Simulation summary

gaseous MnMe(CO), name: carbonyl(methyl)manganese
functional: G0W0@ωB97X-D3(BJ)//ωB97X-D3(BJ)
remark: not checked against measurements; a structure keeps a stray imaginary mode
binding energy of occupied level 7 (counted from the highest, with levels of like energy grouped): 11.7 eV
binding energy of occupied level 8 (counted from the highest, with levels of like energy grouped): 13.2 eV
binding energy of occupied level 9 (counted from the highest, with levels of like energy grouped): 13.3 eV
binding energy of occupied level 10 (counted from the highest, with levels of like energy grouped): 13.3 eV
binding energy of occupied level 11 (counted from the highest, with levels of like energy grouped): 14.9 eV
binding energy of occupied level 12 (counted from the highest, with levels of like energy grouped): 15.3 eV

gaseous As(SH)2, name: bis(sulfanyl)arsenic
functional: G0W0@ωB97X-D3(BJ)//ωB97X-D3(BJ)
remark: not checked against measurements
binding energy of occupied level 7 (counted from the highest, with levels of like energy grouped): 11.4 eV
binding energy of occupied level 8 (counted from the highest, with levels of like energy grouped): 12.3 eV
binding energy of occupied level 9 (counted from the highest, with levels of like energy grouped): 13.8 eV
binding energy of occupied level 10 (counted from the highest, with levels of like energy grouped): 14.7 eV
binding energy of occupied level 11 (counted from the highest, with levels of like energy grouped): 17.9 eV
binding energy of occupied level 12 (counted from the highest, with levels of like energy grouped): 18.6 eV